formula, symmetry, case, method, result
WNb3, P4/mmm, +0.8% biaxial strain in the (100) plane, PET-OMat-S (machine-learned potential), lowest q = 0 optical phonon frequency ν_opt (minus sign if imaginary) 130.4 cm-1
NbS2 (niobium(IV) sulfide), -, 2D slab, r2SCAN meta-GGA, work function φ 6.21 eV
TaSiC2, No. 156, "ε_biax = +3% in the (0001) plane, all other strains zero", DFT (PBE), density of electronic states g(E) within roughly 0.4 eV on either side of the Fermi level 0.288 states/eV per atom
FeTeS, No. 14, -1% strain applied along the [010] axis, PET-OMAD-S (machine-learned potential), elastic strain energy 1.079 meV/atom; longitudinal stress in uniaxial tension (+) or compression (−) -2.105 GPa